{"formula": "AgAuSb", "sg": "P4/nmm", "xc": "optB88-vdW", "cell volume per atom [Å³/atom]": 21.9}